compound  symmetry  system  measured  theory  remark  result
Y3RhPd2Sn3  P-62m  (10-10) surface, 13.0 Å film  -  r2SCAN  -  work function 3.18 eV
Pd2Au3In3  P31m  Cd substituting for Au, 1 in 9  -  rev-vdW-DF2  doubtful  density of states within about 0.4 eV of the Fermi level 0.265 states/eV per atom
Ta2WS5Se  Cm, monoclinic  Te on the S site (site 3 of 3), 1 in 20  -  HSE06+D3(BJ)  -  substitution energy 1.29 eV
In2Ga2As3Sb  Pmm2, orthorhombic  Hg on the Ga site (next to 4 As), 1 in 8  -  GAM  -  substitution energy 1.27 eV
Ta2TiSi3C6  P3m1, trigonal  B on the C site (site 5 of 6), 1 in 18  -  r2SCAN+D3(BJ)-ATM  -  substitution energy 1.44 eV
PtCu5Ni  P1  -  -  N12  doubtful: it includes the strain energy of another functional's geometry  energy of formation -0.08 eV/atom
GeBi2Te4  R-3m, rhombohedral  -  band gap 0.18 eV  r2SCAN+rVV10  -  theoretical widest gap near the Fermi level 0.863 eV; theoretical gap between filled and empty levels 0.863 eV
zirconium cobalt boride ZrCo3B2  R-3m, rhombohedral  vanadium on the Zr site (site 1 of 2), 1 in 6  -  r2SCAN  -  lattice constant a 8.330 Å; lattice constant c 8.889 Å; mean distance from the doped site to its 20 nearest neighbours 2.868 Å; change in volume per atom -1.506 %
chalcopyrite CuBSe2  I-42d  Hf substituting for Cu, 1 in 8  -  PBEsol  -  substitution energy 2.62 eV
CaZn intermetallic  R-3m, rhombohedral  -  -  HSEsol  -  density of states within about 0.2 eV of the Fermi level 0.621 states/eV per atom; mean Fermi velocity 5.995 10⁵ m/s
niobium ruthenium germanide NbRuGe  P-6m2, hexagonal  -  -  r2SCAN  -  density of states within about 0.4 eV of the Fermi level 0.504 states/eV per atom
lanthanum platinum silver silicide La2Pt3AgSi4  P-4m2, tetragonal  neutral antisite Si on the Pt sublattice (5-fold site), 40-atom cell  -  PBEsol  -  density of states within about 0.4 eV of the Fermi level 0.403 states/eV per atom
NiCu3Al3 intermetallic  R3m, rhombohedral  -  -  SevenNet-0 (machine-learned potential)  -  volume 13.2 Å³/atom
Ag2SiS3  P2_1/c, monoclinic  Sb on the S site (site 3 of 3), 1 in 12  -  DD-RSH-CAM  doubtful  theoretical widest gap near the Fermi level 1.233 eV
LaAuO3  P21/m  (100) surface, 3.8 Å film  -  HSEsol  -  theoretical smallest direct gap 3.312 eV
Sc4Co3Zn intermetallic  P4/mmm, tetragonal  Cd on the Zn site, 1 in 4  -  PBEsol  doubtful  net spin moment of the cell 2.377 μB
TiV5Mo2 intermetallic  I4/mmm, tetragonal  -  -  HISS  -  density of states within about 0.4 eV of the Fermi level 0.982 states/eV per atom
CaGe2As2  R-3m, rhombohedral  2D sheet, 1 layer  -  LDA  -  ionization energy 4.64 eV
Nb4Sn3 intermetallic  I4/mmm, tetragonal  Ga on the Sn site (14-fold site), 1 in 15  -  vdW-DF3-opt2  doubtful: it includes the strain energy of another functional's geometry  substitution energy -0.16 eV
TaNbO5  C2  neutral O vacancy (site 1 of 6), 28-atom cell, from the pure elements  -  MACE-MPA-0 (machine-learned potential)  -  defect formation energy 4.99 eV
L12 NbRu3  Pm-3m  Ag substituting for Nb, 1 in 8  -  r2SCAN  -  density of states within about 0.4 eV of the Fermi level 1.083 states/eV per atom
lanthanum platinum palladium boride LaPt3PdB  P-31m, trigonal  neutral vacant B site, 36-atom cell, from the pure elements  -  PBEsol  -  defect formation energy 0.80 eV
AuSn intermetallic  Pnma, orthorhombic  (110) surface plane, 9.9 Å film  -  WC  doubtful  density of states within about 0.2 eV of the Fermi level 0.388 states/eV per atom
ordered Ba1.5Sr1.5Mg  Immm, orthorhombic  (100) surface plane, 8.9 Å film  -  HISS  -  density of states within about 0.2 eV of the Fermi level 1.066 states/eV per atom